When the reaction [C4H9S]* + WOCl4 → Cl* + [C4H9S]WOCl3 at a full inhibitor layer of butanethiol (bound by BuSH → C4H9S* + ½ H2; 6.1 per nm²), less one molecule per cell, on W(110) (clean surface) (1.48 nm² cell) is calculated with rev-vdW-DF2//r²SCAN+rVV10 (remark: not checked against measurements; from a constrained structure, not a true saddle; the reference layer relaxed to a lower form; the top may be a constrained point on the way into the layer), the transition-state energy (relative to the separated reactants) is -0.60 eV.

We ran transition-state theory on r²SCAN+rVV10 on the reaction [C6H6N]* + Ru(cymene)(chd) → [C6H6N]Ru(cymene)* + chd (Ru(cymene)(chd) = (1,3-cyclohexadiene)(p-cymene)ruthenium) at a full inhibitor layer of aniline (bound by aniline → C6H6N* + ½ H2; 4.5 per nm²) on bare TiN(100) (1.78 nm² cell, gas at 10 Pa) (remark: not checked against measurements; from a constrained structure, not a true saddle; the final products' energy is unknown; with estimated vibrations) and found that its log10 of the net rate per site in s⁻¹, ignoring competing reactions (150 °C) is -71.5, its log10 of the net rate per site in s⁻¹, ignoring competing reactions (250 °C) is -58.3 and its log10 of the net rate per site in s⁻¹, ignoring competing reactions (350 °C) is -49.3.

When RuO4 adsorbed on a full inhibitor layer of benzenethiol (bound by PhSH → C6H5S* + ½ H2; 1.9 per nm²) on Ru(0001) (clean surface) (1.57 nm² cell) is calculated with r²SCAN+rVV10 (remark: not checked against measurements), the molecular adsorption energy (negative if bound) is -2.07 eV.

We ran rev-vdW-DF2//r²SCAN+rVV10 on tetrakis(tert-butoxo)hafnium adsorbed on bare amorphous HfO2 (1.19 nm² cell) (remark: this method missed its lab check on desorption; crowded by its periodic images; one patch of a glass that a learned potential made) and found that its molecular adsorption energy (negative if bound) is -2.98 eV.

When the reaction O-H* + Si(nBu)(OH)3 → O-Si(nBu)(OH)2* + H2O (Si(nBu)(OH)3 = butyltrihydroxysilane) on model SiOCH: methylated a-SiO2, 2.8 Si-CH3 nm⁻², 1.4 OH nm⁻² (1.45 nm² cell, gas at 10 Pa) is calculated with transition-state theory on rev-vdW-DF2//r²SCAN+rVV10 (remark: this method missed its lab check on sticking probabilities; one patch of a glass that a learned potential made; the slab may have a lower form), the log10 of the rate constant of the reaction from the adsorbed state in s⁻¹ (250 °C) is -1.1.

We ran transition-state theory on rev-vdW-DF2//r²SCAN+rVV10 on the reaction Ru(PhEt)(Et-chd) → Ru(PhEt)* + Et-chd* (Ru(PhEt)(Et-chd) = (1-ethyl-1,4-cyclohexadiene)(ethylbenzene)ruthenium) at a full inhibitor layer of acetic acid (bound by AcOH → C2H3O2* + ½ H2; 6.7 per nm²) on Cu(111) (clean surface) (1.48 nm² cell, gas at 10 Pa) (remark: not checked against measurements; a surface atom is drawn up, over an unknown barrier; from a constrained structure, not a true saddle; with estimated vibrations) and found that its log10 of the rate constant of the reaction from the adsorbed state in s⁻¹ (250 °C) is -10.1.